Calculations on the (110) surface of Fr2NiCl6 [Fm-3m, #225] (10.9 Å thick film) with EV93 yield an electron affinity of 5.5 eV.
With DFT (LDA), we obtain for the Cd_Zn defect in a sheet of ZnMoO4 (1 out of 6) (remark: doubtful) an electron affinity of 4.9 eV.
With WC, we obtain for the (11-20) surface of MgYCuP2 [P3m1, #156] (12.0 Å thick film) an electron affinity of 3.1 eV.
With optPBE-vdW, we obtain for a film with its surfaces parallel to the (010) planes of MgCdZn3Te5 (with a thickness of about 9 Å, orientation given in the ordered crystal's own axes) an electron affinity of 3.7 eV.